Computed values

When rhombohedral YLaB6C6 (No. 160) is calculated with LDA (remark: doubtful: it includes the strain energy of another functional's geometry), the ΔH_mix relative to LaB3C3 (R3m) and YB3C3 (R3m) is 42.28 meV atom⁻¹.